LiMgAs in F-43m, neutral Mg monovacancy, cell size N_atoms = 48 | r2SCAN meta-GGA | mean radial shift ⟨Δr⟩ of the defect's first neighbours (negative if inward) 0.110 Å | maximum change in position of a host atom 0.222 Å
InGaPAs in R3m, neutral As antisite on the In site, 28-atom supercell, -0.75% in-plane biaxial strain, (0001)-oriented in the ordered crystal's frame | DFT (PBE) | mean radial shift ⟨Δr⟩ of the defect's first neighbours (negative if inward) -0.024 Å | maximum change in position of a host atom 0.109 Å
2H-WS2 in P63/mmc, neutral W monovacancy, cell size N_atoms = 24 | r²SCAN+D3(BJ) | mean radial shift ⟨Δr⟩ of the defect's first neighbours (negative if inward) 0.017 Å | maximum change in position of a host atom 0.096 Å
InAlAsSb in P3m1, neutral As vacancy, 36-atom cell | DFT-LDA | mean radial shift ⟨Δr⟩ of the defect's first neighbours (negative if inward) -0.528 Å | maximum change in position of a host atom 2.325 Å
Hg3Zn3Se3Te2S in P31m, neutral Hg antisite on the Zn site, cell size N_atoms = 36 | r2SCAN meta-GGA | mean radial shift ⟨Δr⟩ of the defect's first neighbours (negative if inward) 0.167 Å | maximum change in position of a host atom 0.181 Å
ordered Sn0.2Si0.8C in R3m, neutral C monovacancy (site 5 of 5), cell size N_atoms = 40 | DFT (PBEsol) | mean radial shift ⟨Δr⟩ of the defect's first neighbours (negative if inward) 0.026 Å | maximum change in position of a host atom 0.143 Å
D023 Pd3Tl, neutral Pd monovacancy (site 1 of 3), cell size N_atoms = 32 | r2SCAN meta-GGA | mean radial shift ⟨Δr⟩ of the defect's first neighbours (negative if inward) -0.034 Å | maximum change in position of a host atom 0.087 Å
ordered Si1.25Ge1.75N4 in P1, neutral N monovacancy (site 15 of 16), cell size N_atoms = 28 | DFT (PBE) | mean radial shift ⟨Δr⟩ of the defect's first neighbours (negative if inward) -0.102 Å | maximum change in position of a host atom 0.238 Å
ordered Sc0.5Al0.5N in P3m1, neutral N monovacancy (site 7 of 8), cell size N_atoms = 48 | DFT (PBE) | mean radial shift ⟨Δr⟩ of the defect's first neighbours (negative if inward) -0.063 Å | maximum change in position of a host atom 0.088 Å
ferroelectric SnPS3, neutral S monovacancy (site 1 of 6), cell size N_atoms = 40 | r2SCAN meta-GGA | mean radial shift ⟨Δr⟩ of the defect's first neighbours (negative if inward) -0.206 Å | maximum change in position of a host atom 1.117 Å
AlBN2 in Cm, neutral B monovacancy (site 2 of 2), 32-atom supercell, -0.5% in-plane biaxial strain, (001)-oriented in the ordered crystal's frame | DFT (PBE) | mean radial shift ⟨Δr⟩ of the defect's first neighbours (negative if inward) 0.207 Å | maximum change in position of a host atom 0.294 Å
B3As2Sb in P3m1, neutral As monovacancy (site 1 of 2), cell size N_atoms = 24 | DFT (PBEsol) | mean radial shift ⟨Δr⟩ of the defect's first neighbours (negative if inward) 0.725 Å | maximum change in position of a host atom 0.917 Å
LiF2H in R-3m, neutral H monovacancy, 32-atom supercell, -2% in-plane biaxial strain, (0001)-oriented in the ordered crystal's frame | DFT (PBE) | mean radial shift ⟨Δr⟩ of the defect's first neighbours (negative if inward) -0.120 Å | maximum change in position of a host atom 0.120 Å
GaAlNAs in P3m1, neutral Ga antisite on the Al site (next to 4 N), cell size N_atoms = 32 | DFT (PBEsol) | mean radial shift ⟨Δr⟩ of the defect's first neighbours (negative if inward) 0.079 Å | maximum change in position of a host atom 0.095 Å
ilmenite-type MnSnO3, neutral Sn monovacancy, cell size N_atoms = 40 | DFT (PBE) | mean radial shift ⟨Δr⟩ of the defect's first neighbours (negative if inward) 0.253 Å | maximum change in position of a host atom 0.400 Å
Li7Sn2 in Cmmm, neutral Sn-on-Li antisite (site 1 of 6), 36-atom cell | DFT (PBEsol) | mean radial shift ⟨Δr⟩ of the defect's first neighbours (negative if inward) 0.112 Å | maximum change in position of a host atom 0.239 Å